* monoclinic ClFO6Sc2Se2 [Pm, #6]: DFT-PBEsol hole mass (harmonic mean over directions) 3.230 m_e, shear modulus (Hill average) 20.32 GPa, Young's modulus (Hill average) 52.69 GPa, highest zone-centre vibration of the computed cell 855.1 cm⁻¹, Poisson's ratio (Hill average) 0.296, longitudinal speed of sound in a polycrystal 4.594 km/s
* monoclinic C3GeSi3Sn [Pm, #6]: HLE17 density of states within about 0.2 eV of the Fermi level 0.023 states/eV per atom
* rhombohedral ordered Ga0.5Al0.5N [R3m, #160], biaxially strained by +2% in the (10-10) plane, cell otherwise fixed: RS-DDH+SOC calculated band gap 3.84 eV
* monoclinic BiTe2 [C2/m, #12]: DFT (r2SCAN) energy of formation -0.16 eV per atom
* purple plague (AuAl2) [Fm-3m, #225], biaxial ε∥ = +1.2%, (001) plane: DFT (r2SCAN) lowest optical phonon at the zone centre (negative if imaginary) 223.4 cm⁻¹
* rhombohedral ordered Sc0.5Ga0.5N [R-3m, #166], +1.6% strain applied along the [11-20] axis: optB86b-vdW energy relative to the unstrained cell 2.150 meV/atom, uniaxial stress, positive in tension 4.136 GPa
* Sc3CoIn2 [P4/mmm], +2.4% biaxial strain in the (110) plane: DFT-PBEsol lowest optical phonon at the zone centre (negative if imaginary) 65.95 cm⁻¹
* trigonal Al2C4Mo3Ta3 [P3m1, #156]: hybrid DFT (HSE06) density of states within about 0.4 eV of the Fermi level 0.468 states/eV per atom
* rhombohedral AlAs2B [R3m, #160], -1% strain applied along the [1-100] axis: DFT-PBEsol lowest optical phonon at the zone centre (negative if imaginary) 83.55 cm⁻¹
* monoclinic ordered Sc0.5In0.5YN2 [C2/m, #12]: vdW-DF-cx calculated smallest direct gap 1.385 eV
* rhombohedral As3Ga7N2P2 [R3m, #160]: hybrid DFT (HSE06) volume 18.8 Å³ per atom
* orthorhombic CdO6PtSn2 [Cmmm, #65]: MACE-MPA-0 (machine-learned potential) lowest optical phonon at the zone centre (negative if imaginary) 54.39 cm⁻¹